Simulation summary

Within DFT (PBEsol), InGa₂N₃ [No. 119] (+2% equibiaxial strain in (001), other strain components zero) is found to have a lowest ω_opt(Γ) (< 0 if imaginary) of 124.8 cm⁻¹.

VNbAs₂Cl₂ [No. 10] was studied in DFT (PBEsol), where its lattice constant a equals 5.912 Å, its length of lattice vector b equals 3.271 Å, its lattice constant c equals 6.484 Å, its ρ equals 5.301 g cm⁻³, its avg. NN distance rNN equals 2.449 Å and its angle between the a and c axes of the conventional cell equals 114.4 deg.

Within DFT (PBE), Nb5Ni4Cu4 [I4/m] is found to have a mean atomic volume of 14 Å³ per atom.

AgCrHfS4 [P2/m] (-0.8% uniaxial strain along [100]) was studied in PET-OMat-S (machine-learned potential), where its mean atomic volume equals 20 Å³ per atom.

Within MACE-MPA-0 (machine-learned potential), ordered In₁.₅Al₁.₅N₂As [No. 156] (+1.5% isotropic strain within the (0001) plane) is found to have a mean atomic volume of 18 Å³ per atom.

Within WC, PtOS [No. 129] is found to have a mean atomic volume of 13 Å³ per atom.

In₃Ga₂AlSb₆ [No. 21] was studied in DFT (r2SCAN) (remark: without LO-TO splitting), where its highest optical phonon frequency at Γ equals 300 cm⁻¹.

CoRu [No. 123] was studied in DFT (PBEsol) (remark: doubtful), where its magnetization M equals 0.2 μB per atom.

Within DFT (PBEsol), Pt₃Cd₃Pb₂ [No. 25] is found to have a ρ of 13.70 g cm⁻³, an avg. NN distance rNN of 2.818 Å, a lattice constant a of 4.302 Å, a length of lattice vector b of 6.018 Å, a lattice constant c of 6.258 Å and a ⟨d⟩ from the Pb site to its 12 NNs of 3.206 Å.

CoPd2Fe [P2/m] was studied in optB88-vdW, where its density of states N(E) averaged over approximately EF ± 0.2 eV equals 0.932 states/eV per atom, its mean carrier speed at the Fermi energy equals 3.232 10⁵ m/s, its spin polarization near EF equals -71.70 % and its maximum local spin moment equals 2.982 μ_B.

Within r2SCAN+rVV10, CdTeMoO6 [P-421m] (+2% biaxial strain in the (001) plane) (remark: without LO-TO splitting) is found to have a highest optical phonon frequency at Γ of 968 cm⁻¹.

Within PBE+D3, Sn₆C₅Ge [No. 156] is found to have a density of states N(E) averaged over approximately EF ± 0.4 eV of 0.169 states/eV per atom.